{"formula": "Mo3Al", "sg": "Pm-3n, #223", "xc": "DFT-r2SCAN", "average Bader charge of Mo [e]": -0.40, "average Bader charge of Al [e]": 1.19}
{"formula": "Mo2N", "sg": "I41/amd", "xc": "DFT-r2SCAN", "average Bader charge of Mo [e]": 0.79, "average Bader charge of N [e]": -1.57}